{"compound": "In6Ga2SbAs7", "space_group": "Amm2", "method": "DFT-PBEsol", "average bond length from Sb to its 4 closest atoms [Å]": 2.707}
{"compound": "In2SeS", "space_group": "R3m", "system": "2D sheet, 1 layer", "method": "PBE+rVV10L", "computed lowest direct band-gap energy E_dir [eV]": 1.846}
{"compound": "bcc Fe", "space_group": "Im-3m", "system": "(111) surface, 7.2 Å film", "observed": "Fe (Im-3m): mean surface energy = 1.95 J/m² (in ultra high vacuum or helium)", "method": "PBE+rVV10L", "remark": "doubtful: it includes the strain energy of another functional's geometry", "surface formation energy [J/m²]": 3.15}
{"compound": "Ni5Pd2(100) surface", "space_group": "C2/m", "system": "4.2 Å film", "method": "revPBE", "remark": "doubtful: it includes the strain energy of another functional's geometry", "surface formation energy [J/m²]": 1.85}
{"compound": "Ti2ZrH3", "space_group": "Pm", "method": "DFT-PBE", "a [Å]": 4.288, "lattice parameter b [Å]": 4.742, "unit-cell edge length c [Å]": 6.859}
{"compound": "AlInN2(11-20) surface", "space_group": "P3m1", "system": "5.0 Å film", "method": "DFT-PBEsol", "ionization potential [eV]": 5.18}
{"compound": "MoW(010) surface", "space_group": "Imma", "system": "6.7 Å film", "method": "DFT (LDA)", "E_vac − E_F [eV]": 4.71}
{"compound": "VMnP2(010) surface", "space_group": "Pmn21", "system": "10.6 Å film", "method": "DFT-PBEsol", "remark": "doubtful", "average nearest-neighbor distance ⟨d_NN⟩ [Å]": 2.298, "slab thickness between the outermost nuclei [Å]": 9.531, "minimum nearest-neighbour distance [Å]": 2.280}
{"compound": "B2 RuTi", "space_group": "Pm-3m", "system": "(110) surface, 10.9 Å film", "observed": "bulk RuTi (B2, Pm-3m): band gap = 0 eV (a metal, no gap)", "method": "DFT-PBE", "computed E_gap [eV]": 0.00}
{"compound": "Ta2WMoP4", "space_group": "Amm2", "system": "neutral Ta vacancy (site 2 of 2), 24-atom cell", "method": "DFT-PBEsol", "mean density of states in a window of roughly ±0.4 eV centred on E_F [states/eV per atom]": 0.353}
{"compound": "TiHfSi4(010) surface", "space_group": "Amm2", "system": "7.2 Å film", "method": "DFT-PBE", "mean density of states in a window of roughly ±0.2 eV centred on E_F [states/eV per atom]": 0.718}
{"compound": "MoV3Ti4N4", "space_group": "Pmm2", "system": "S-on-N substitution (S(N)) (site 2 of 4), 12.5% S", "method": "AM05", "mean density of states in a window of roughly ±0.4 eV centred on E_F [states/eV per atom]": 0.757}